Simulation summary

[DFT (PBEsol)] bismuth nickel oxide (Imma): net magnetic moment = 0.1 μB/atom
[rVV10] C₁₈H₄Cl₄As₄S₄ (P1̄), uniaxial ε_[001] = +3%, ε_⊥ = 0 (remark: doubtful): mean electron effective mass = 2.57 m_e
[DFT-LDA] C₄H₆N₆Se₃ (C2/c) (remark: doubtful): mean electron effective mass = 6.97 m_e
[rev-vdW-DF2] sulfur(IV) oxide (Aea2), [100] axis strained uniaxially by +1.6%: median energy of the optical transitions = 8.475 eV, energy relative to the unstrained cell = 0.039 meV/atom, uniaxial stress, positive in tension = 0.217 GPa
[EAM (force field)] Ti₃Co₅Al₄ (Pmm2), +1.5% isotropic strain within the (010) plane (remark: doubtful: it relaxed to a cell whose proportions differ from the given one's by over 8%): volume = 15 Å³/atom
[DFT-LDA] InAlWO₆ (P3̄1c): hole mass (harmonic mean over directions) = 1.733 m_e
[r2SCAN meta-GGA] MgCdCo₂O₄ (Cmmm): volume = 10 Å³/atom
[HSE06 hybrid DFT] CsCaSbCl₆ (P312), +1% isotropic strain within the (0001) plane: onset of strong absorption (10 per μm) = 4.482 eV, reflectance at 589 nm = 7.647 %, refractive index at 589 nm = 1.764, extinction coefficient at 589 nm = 0.000, refractive index at 193 nm = 2.376, extinction coefficient at 193 nm = 0.609